Q: What does r²SCAN + T-matrix and Boltzmann transport give for an interstitial Fe atom (Feᵢ) in monoclinic Ga₂O₃ (1 × 10^20 defects per cm^3, each with charge +3 and 5 unpaired electrons, no phonon scattering by free carriers) (remark: this method missed its lab check on dopants that give free carriers; the defect's scattering is probably a little low; leaves out scattering by the defect's spin or reorientation)?
A: The mean phonon scattering rate at 1.5 THz due solely to defect-induced IFC changes is 20 ns⁻¹, the mean phonon scattering rate at 2 THz due solely to defect-induced IFC changes is 140 ns⁻¹, the mean phonon scattering rate at 3 THz due solely to defect-induced IFC changes is 210 ns⁻¹, the mean phonon scattering rate at 4 THz due solely to defect-induced IFC changes is 160 ns⁻¹ and the mean phonon scattering rate at 6 THz due solely to defect-induced IFC changes is 180 ns⁻¹.